DFT results

With r²SCAN, we obtain for calcium on the yttrium site (site 2 of 2) in YPtAs (No. 194) (doped with 6.25% calcium) a lattice constant a of 4.266 Å, a unit cell dimension c of 15.42 Å, an avg. dopant–NN distance (12 neighbors) of 3.142 Å and a volumetric strain based on volume per atom of 0.252 %.